First-principles data

K2Mg2Te3 (space group Cmme) / HSE06 hybrid DFT / calculated bandgap 2.86 eV